quadruple perovskite SrCu₃Sn₄O₁₂; r2SCAN+U; r2SCAN+U BTE 4ph share of heat-carrying phonon scattering at T = 300 K 6.1 %
spinel Ni₂GeO₄; r2SCAN+U+rVV10; r2SCAN+U BTE 4ph share of heat-carrying phonon scattering at T = 300 K 3.0 %; mean free path at which the normalized cumulative κph reaches 0.5 at 300 K in r²SCAN+U BTE calculations 194.2 nm
Sc₂VO₄ (#12), temperature: 300; r2SCAN+U; r2SCAN+U BTE 4ph share of heat-carrying phonon scattering at T = 300 K 3.0 %; mean free path at which the normalized cumulative κph reaches 0.5 at 300 K in r²SCAN+U BTE calculations 43.3 nm
CrI3 (P63/mcm); r2SCAN+U+rVV10; r2SCAN+U BTE 4ph share of heat-carrying phonon scattering at T = 300 K 21.6 %; mean free path at which the normalized cumulative κph reaches 0.5 at 300 K in r²SCAN+U BTE calculations 28.4 nm
Sr₃Fe₂MoO₉ (#165), temperature: 300; r2SCAN+U; r2SCAN+U BTE 4ph share of heat-carrying phonon scattering at T = 300 K 19.7 %; mean free path at which the normalized cumulative κph reaches 0.5 at 300 K in r²SCAN+U BTE calculations 1.6 nm
BaMnV₂O₈ (#15), temperature: 300; r2SCAN+U; r2SCAN+U BTE 4ph share of heat-carrying phonon scattering at T = 300 K 10.9 %; mean free path at which the normalized cumulative κph reaches 0.5 at 300 K in r²SCAN+U BTE calculations 18.3 nm
HfVO4 (P2/c), temperature: 300, grain: 50; r2SCAN+U; r2SCAN+U BTE 4ph share of heat-carrying phonon scattering at T = 300 K 3.9 %; mean free path at which the normalized cumulative κph reaches 0.5 at 300 K in r²SCAN+U BTE calculations 40.1 nm; proportion of r2SCAN+U κ_lat remaining with grain-boundary scattering in 50 nm grains at 300 K 55.3 %
BaGa2O(PO4)2 (C2); r2SCAN+U; r2SCAN+U BTE 4ph share of heat-carrying phonon scattering at T = 300 K 8.5 %
CaCu₂O₄ (#88); r2SCAN+U; r2SCAN+U BTE 4ph share of heat-carrying phonon scattering at T = 300 K 3.5 %